Computed values

| Compound | Space group | System | Functional | Remark | Result |
|---|---|---|---|---|---|
| m-hafnium oxide | - | aluminum substitutional on hafnium, charge -1, no free-carrier scattering, 1e20 defects/cm³, averaged over directions | PBEsol (partly with r²SCAN force constants) + T-matrix and Boltzmann transport | the same calculation in r2SCAN missed its lab check on dopants that give free carriers; the defect's scattering is probably a little low; the host's anharmonic force constants fit less well than usual | lattice thermal conductivity at 200 K 16.9 W/(m K); lattice thermal conductivity at 400 K 8.51 W/(m K); lattice thermal conductivity at 600 K 5.89 W/(m K) |
| AlN (aluminum nitride) | P6_3mc, no. 186 | ordered Sb-for-N substitution (1 per 8 N sites), wurtzite structure, neutral Al8N7Sb cell of symmetry P3m1, in tension along [0001], other stresses relaxed | r²SCAN | on a k-mesh that may miss the band edges | calculated band gap (from the highest filled to the lowest empty level, so zero if the guest adds carriers, at 9.4% tensile strain) 0.62 eV; calculated band gap (from the highest filled to the lowest empty level, so zero if the guest adds carriers, at 10% tensile strain) 0.57 eV |
| ZrO2 (polar orthorhombic Pca2₁) doped with Sr on 3.12% of the cation sublattice and charge-balanced by vacancies on 1.56% of O sites | - | (001) film at -3% biaxial strain, one quasi-random Zr31SrO63 cell, uniform polarization reversal with oxygen crossing the cation planes, through Pbcm | GGA-PBEsol | not checked against measurements | switching barrier 99.2 meV per formula unit; energy of the reversed state relative to the start, with the dopants left in place -0.2 meV per formula unit; spontaneous polarization (half the charge switched along c) 62.3 μC/cm² |
| hydroxylated ZrO2(-111) in the monoclinic phase, with 4.5 bridging OH/nm² | - | reaction O-H* + MoCp2H2 → O-MoH2(C5H5)* + CpH (MoCp2H2 = bis(cyclopentadienyl)dihydridomolybdenum), 1.33 nm² cell, gas at 10 Pa | transition-state theory on r²SCAN+rVV10 | this method missed its lab check on sticking probabilities | log10 of the reverse rate constant in s⁻¹ (250 °C) 7.3; log10 of the reaction probability per collision (250 °C) -9.9 |
| reaction Al(N(CH3)2)I* → Al(N(CH3)2)* + I* on Al-terminated θ-CuAl2(001) | - | - | r²SCAN+rVV10//rev-vdW-DF2 | this method puts whole depositions too far uphill | reaction energy (each species adsorbed separately) 0.40 eV |
| a shorted capacitor of tetragonal (P4mm) PbTiO3 (001) between SrO-ended SrRuO3(001) electrodes | - | 17 cation planes thick, ending in TiO2, cubic perovskite SrRuO3 strained to fit the film, abrupt single-domain model, with Zr in place of all the outermost cations at its top interface, polarized toward the top interface | r²SCAN+rVV10 | not checked against measurements; sensitive to spin; a band edge is near the Fermi level in r2SCAN+rVV10, so carriers may spill into the film; sensitive to spin in the reference capacitor; carriers spilled into the film in r2SCAN+rVV10, so barriers and fields reflect a pinned band edge, not the interface in the reference capacitor | shift of the top interface's electron barrier from the stoichiometric interface's 0.27 eV |
| amorphous Ga-Zn oxide (Ga:Zn = 1:5) | - | O atom (bonded to 4 Zn; 3.15 Å from the defect) at an O vacancy holding one H (charge -1; as H on metal; the missing O was bonded to 1 Ga and 2 Zn; nearest metals Zn at 1.8 Å, Zn at 2.1 Å, Zn at 2.7 Å, Zn at 2.7 Å and Ga at 2.9 Å) | HSE06 on r²SCAN geometries | such values missed their lab check; a learned potential made the glass; metals trap two of the electrons, and in HSE06 such forms are almost never as stable as charge +1; the sign means little, as η is near 1 | quadrupole coupling C_Q of ¹⁷O -1.84 MHz |
| fluorine interstitial defect in amorphous In-Ga-Zn oxide of metal composition In:Ga:Zn = 3:2:1 | - | at a site where it rests at charge -1 as a fluoride ion, with F bonded to Ga at 1.93 Å, In at 2.29 Å, In at 2.58 Å, Fermi level at the conduction band minimum, against ½F2 | HSE06 (relaxed in HSE06) | a learned potential made the glass; not checked against measurements; one site in one model | formation energy (charge -1) -3.01 eV |
| amorphous In-Ga-Zn oxide (In:Ga:Zn = 4:2:3) | - | O atom (neighbours Ga at 1.93 Å (which has 4 O), Zn at 1.94 Å (3 O), Zn at 2.00 Å (4 O), Zn at 2.16 Å (4 O); 2.61 Å from the defect) at an O vacancy (charge +2; the missing O was bonded to 2 In and 2 Zn; nearest metals Zn at 2.3 Å, In at 2.5 Å, Zn at 2.6 Å, In at 3.1 Å and In at 3.3 Å) | LAK on r²SCAN geometries | such values missed their lab check; a learned potential made the glass | quadrupole coupling C_Q of ¹⁷O 1.86 MHz; field-gradient asymmetry η 0.59 |
| reaction Ru(CH3NC(CH2)NCH3)(Me-amd)(CO)2* → Ru(Me-amd)(CO)2* + CH3NC(CH2)NCH3* on Ru(10-11) | - | Me-amd: N,N'-dimethylacetamidinate | rev-vdW-DF2 | - | Ru-N distance in the transition state (breaking bond) 3.00 Å; magnitude of the transition state's imaginary frequency (rigid slab) 128 cm-1; net Bader charge on the adsorbate in the transition state -1.25 e; zero-point correction to the forward barrier -0.12 eV |
| reaction RuF(NH2)(g) → Ru(NH2)(g) + F(g) | - | - | PBE0-D3(BJ)//ωB97X-D3(BJ) | not checked against measurements | bond dissociation energy at 0 K 4.94 eV |
| surface-fluorinated α-Al2O3(0001), 15.3 F nm⁻² | - | ligand transfer F* + SiHCl(CH3)2 → H* + SiFCl(CH3)2, which hands H to a top Al atom (originally bonded to 3 O and 3 F), 1.37 nm² cell | r²SCAN+rVV10 | - | length of the new H-Al bond in the product 1.66 Å |